Simulation summary

Q: What does HSE06 hybrid DFT give for rock salt strontium oxide (space group No. 225) (biaxially strained by -0.8% in the (001) plane)?
A: The computed E_gap is 4.74 eV.
As measured, unstrained SrO (Fm-3m) has a band gap of 5.8 eV.